First-principles data

BaPbTe2 (R-3m)
functional: optB88-vdW
formation enthalpy: -1.20 eV/atom

orthorhombic BiLiRb2 (No. 63)
functional: PET-OMat-S (machine-learned potential)
polycrystalline shear modulus in the Voigt-Reuss-Hill approximation: 4.97 GPa
Young's modulus (Voigt–Reuss–Hill average): 12.98 GPa
Poisson's ratio ν_H in the Hill approximation: 0.306
longitudinal sound speed in the polycrystalline material: 2.174 km s⁻¹
shear sound speed (polycrystalline): 1.149 km s⁻¹
Debye temperature Θ_D from the average sound velocity: 109.4 K

tetragonal Ru2YB2 (No. 139)
functional: MS1
mean density of states in a window of roughly ±0.2 eV centred on E_F: 0.421 states/eV per atom

rhombohedral Pb3Mg2S3Se2 (No. 166)
functional: M08-HX
calculated lowest direct band-gap energy E_dir: 3.622 eV

tetragonal Sr2Cs2SbAs (No. 99)
functional: GGA-PBEsol
bulk elastic modulus: 17 GPa

tetragonal Al4CoAg3 (No. 123)
functional: TM
volume: 14.8 Å3/atom

orthorhombic Cd4ZnSSe4 (No. 44)
functional: WC
calculated band gap: 0.49 eV

orthorhombic MoTiGe2Si2 (No. 38), +1% uniaxial strain along [001]
functional: r²SCAN
longest center-to-vertex distance in the Si coordination polyhedron: 2.744 angstrom
average transverse strain: -0.225 %

rhombohedral AgLi4I5 (No. 160)
functional: GGA-PBEsol
elastic stiffness constant C13: 13.28 GPa
elastic stiffness constant C33: 26.58 GPa
elastic stiffness constant C44: 4.44 GPa
Poisson's ratio ν_H in the Hill approximation: 0.375
longitudinal sound speed in the polycrystalline material: 2.499 km s⁻¹
shear sound speed (polycrystalline): 1.118 km s⁻¹

orthorhombic CdSr2Sb2 (No. 36), on the lattice of Sr2MgSb2
functional: r²SCAN
nearest-neighbor distance averaged over all atoms: 3.074 angstrom
mean bond length between the Cd site and its 4 nearest neighbours: 2.947 angstrom

monoclinic Rb2H2SSe (No. 6)
functional: optB88-vdW
conduction-band effective mass: 0.34 m_0

Ba2BN2Br (R-3m)
functional: r²SCAN
frequency of the lowest Γ-point optical mode (negative values denote imaginary frequencies): 39.16 1/cm
average κ_L at room temperature: 3.221 W m⁻¹ K⁻¹
κ_lat ⊥ c at room temperature: 3.933 W m⁻¹ K⁻¹
lattice thermal conductivity κ_L along c at room temperature: 1.798 W m⁻¹ K⁻¹
orientation-averaged phonon thermal conductivity at room temperature for isotopically pure material: 3.244 W m⁻¹ K⁻¹

orthorhombic W3V2Ta (No. 38)
functional: LDA
remark: doubtful: it includes the strain energy of another functional's geometry
formation enthalpy: -0.04 eV/atom

tetragonal Ba2GeO4 (dibarium germanate) (No. 139)
functional: SOGGA11-X
calculated lowest direct band-gap energy E_dir: 6.653 eV

MnFe (P4/mmm)
functional: LAK
volume: 10.6 Å3/atom

ZnS (P63mc), -0.5% uniaxial strain along [1-100]
functional: LDA
calculated band gap: 1.77 eV
measured: unstrained ZnS (phase not stated): band gap = 3.6 eV (300 K)

Mg2HfS3O (Cm)
functional: HSE12s
frequency of the lowest Γ-point optical mode (negative values denote imaginary frequencies): 85.20 1/cm

Mo2Sn3Ge (Fmm2)
functional: PET-OMat-S (machine-learned potential)
formation enthalpy: 0.04 eV/atom

orthorhombic ordered Ge0.25Si0.75 (No. 59), -1.5% biaxial strain in the (001) plane
functional: GGA-PBEsol
volume: 20.2 Å3/atom

tetragonal GaCu2BS4 (No. 82)
functional: GGA-PBEsol
formation enthalpy: -0.52 eV/atom

rhombohedral Sn5Al6 (No. 167)
functional: LDA
remark: doubtful: the gap is so narrow that the bands may be inverted
reciprocal of the direction-averaged inverse hole effective mass: 0.092 m_0

cubic SnY6GeC2 (No. 225)
functional: LDA
volume: 21.4 Å3/atom

orthorhombic MoYN3 (No. 40), +0.75% biaxial strain in the (010) plane
functional: r²SCAN
frequency of the lowest Γ-point optical mode (negative values denote imaginary frequencies): 72.30 1/cm
average electronic part of the relative permittivity: 7.554
n_avg (long-wavelength limit, mean over directions): 2.748

trigonal Mn2LuO6 (No. 162)
functional: GGA-PBEsol
shear sound speed (polycrystalline): 3.454 km s⁻¹
Debye temperature Θ_D from the average sound velocity: 522.3 K